First-principles data

Compound	Symmetry	Case	Functional	Remark	Result
TaWMo	I4mm	-	r2SCAN+SOC	-	calculated band-gap energy 0.00 eV
monoclinic In4Se3S2	#12	antimony-for-selenium substitution (5-fold site), with 11.1% antimony	r2SCAN	-	lattice parameter a 13.48 Å; b 3.967 Å; lattice constant c 9.969 Å; average distance from the dopant site to its 5 nearest neighbors 2.910 Å; atomic volume change ΔΩ/Ω0 1.403 %
orthorhombic CsB3H8	#63	neutral vacancy on the boron sublattice (5-fold site), 72-atom cell, chemical potentials of the pure elements	r2SCAN	doubtful: it includes the strain energy of another functional's geometry	defect formation energy 2.27 eV
cubic MnCo2Al	#225	lead-for-manganese substitution, with 12.5% lead	PBEsol	-	density of states within about 0.4 eV of the Fermi energy 0.639 states/eV per atom; spin polarization ratio near the Fermi energy 61.40 %; M_tot per cell 29.05 Bohr magnetons; maximum local spin moment 2.761 Bohr magnetons
Sc6MnAs2	-	slab cut parallel to the (10-10) plane, ca. 12 Å thick, in the ordered crystal's own setting, outermost Sc sites occupied by Hf	HSE06	-	calculated band-gap energy 0.00 eV
tetragonal Ca4PdAg	#123	neutral vacancy on the palladium sublattice, 24-atom cell, chemical potentials of the pure elements	MACE-MPA-0 (machine-learned potential)	-	defect formation energy 1.87 eV
tetragonal Cu5AlP	#123	-	LDA	-	density of states within about 0.4 eV of the Fermi energy 0.302 states/eV per atom
monoclinic BaTa2Se2S4	#8	-	HSE06	-	formation energy per atom -1.18 eV per atom
trigonal In5AlP2As4	#156	titanium-for-indium substitution (site 2 of 5), with 20% titanium	PBEsol	-	M_tot per cell 1 Bohr magnetons; maximum local spin moment 0.750 Bohr magnetons
rhombohedral CsCO3	#167	neutral vacancy on the oxygen sublattice, 40 atoms per supercell	MGGAC	-	M_tot per cell 6 Bohr magnetons; maximum local spin moment 0.307 Bohr magnetons
Sr2NiO3Cl	P4/nmm	(100) surface, 3.8 Å film	HISS	-	VBM depth below vacuum 6.63 eV
triclinic Ti3Au3Zn3AlGa2	#2	-	HSE06	-	average volume per atom 15.8 Å^3/atom